According to r2SCAN meta-GGA, Ca(OH)₂ (space group C2/c) has a vibrational contribution to the free energy at 50 K of 154 meV atom⁻¹, a vibrational contribution to the free energy at 100 K of 153 meV atom⁻¹, a vibrational contribution to the free energy at 200 K of 146 meV atom⁻¹, a vibrational contribution to the free energy at 298 K of 132 meV atom⁻¹, a vibrational contribution to the free energy at 600 K of 61 meV atom⁻¹ and a vibrational contribution to the free energy at 1000 K of -82 meV atom⁻¹.

According to r2SCAN meta-GGA, Cs2RbFe(CN)6 (space group P21/c) has a vibrational contribution to the free energy at 50 K of 87 meV atom⁻¹, a vibrational contribution to the free energy at 100 K of 82 meV atom⁻¹, a vibrational contribution to the free energy at 200 K of 64 meV atom⁻¹, a vibrational contribution to the free energy at 298 K of 38 meV atom⁻¹, a vibrational contribution to the free energy at 600 K of -79 meV atom⁻¹ and a vibrational contribution to the free energy at 1000 K of -284 meV atom⁻¹.

At the r2SCAN+rVV10 level, Rb₆MgS₄ (space group P6₃mc) shows a vibrational contribution to the free energy at 50 K of 23 meV atom⁻¹, a vibrational contribution to the free energy at 100 K of 16 meV atom⁻¹, a vibrational contribution to the free energy at 200 K of -11 meV atom⁻¹, a vibrational contribution to the free energy at 298 K of -49 meV atom⁻¹, a vibrational contribution to the free energy at 600 K of -210 meV atom⁻¹ and a vibrational contribution to the free energy at 1000 K of -484 meV atom⁻¹.

At the r2SCAN+U+rVV10 level, Cs2NaMoBr6 (space group Fm-3m) shows a vibrational contribution to the free energy at 50 K of 16 meV atom⁻¹, a vibrational contribution to the free energy at 100 K of 7 meV atom⁻¹, a vibrational contribution to the free energy at 200 K of -27 meV atom⁻¹, a vibrational contribution to the free energy at 298 K of -72 meV atom⁻¹, a vibrational contribution to the free energy at 600 K of -255 meV atom⁻¹ and a vibrational contribution to the free energy at 1000 K of -557 meV atom⁻¹.

At the r2SCAN+rVV10 level, Sn₂Sb₂Te₅ (space group P3̄m1) shows a vibrational contribution to the free energy at 50 K of 14 meV atom⁻¹, a vibrational contribution to the free energy at 100 K of 5 meV atom⁻¹, a vibrational contribution to the free energy at 200 K of -28 meV atom⁻¹, a vibrational contribution to the free energy at 298 K of -73 meV atom⁻¹, a vibrational contribution to the free energy at 600 K of -256 meV atom⁻¹ and a vibrational contribution to the free energy at 1000 K of -560 meV atom⁻¹.

According to r2SCAN meta-GGA, quartz-type BPO4 (space group P3121) has a vibrational contribution to the free energy at 50 K of 119 meV atom⁻¹, a vibrational contribution to the free energy at 100 K of 118 meV atom⁻¹, a vibrational contribution to the free energy at 200 K of 114 meV atom⁻¹, a vibrational contribution to the free energy at 298 K of 106 meV atom⁻¹, a vibrational contribution to the free energy at 600 K of 53 meV atom⁻¹ and a vibrational contribution to the free energy at 1000 K of -64 meV atom⁻¹.

At the r2SCAN+rVV10 level, FeIn2S4 (space group I-42m) shows a vibrational contribution to the free energy at 50 K of 37 meV atom⁻¹, a vibrational contribution to the free energy at 100 K of 33 meV atom⁻¹, a vibrational contribution to the free energy at 200 K of 14 meV atom⁻¹, a vibrational contribution to the free energy at 298 K of -14 meV atom⁻¹, a vibrational contribution to the free energy at 600 K of -142 meV atom⁻¹ and a vibrational contribution to the free energy at 1000 K of -371 meV atom⁻¹.

According to r2SCAN meta-GGA, AgGa(SeO₄)₂ (space group C2/m) has a vibrational contribution to the free energy at 50 K of 71 meV atom⁻¹, a vibrational contribution to the free energy at 100 K of 68 meV atom⁻¹, a vibrational contribution to the free energy at 200 K of 56 meV atom⁻¹, a vibrational contribution to the free energy at 298 K of 37 meV atom⁻¹, a vibrational contribution to the free energy at 600 K of -57 meV atom⁻¹ and a vibrational contribution to the free energy at 1000 K of -236 meV atom⁻¹.